We ran r2SCAN on Zr2OsB6 (space group Pbam) (no spin) and found that its mass density is 8.24 g/cm3, its cohesive energy (E<sub>coh</sub>) is 7.04 eV/atom and its DOS at the Fermi level is 0.193 per eV per atom.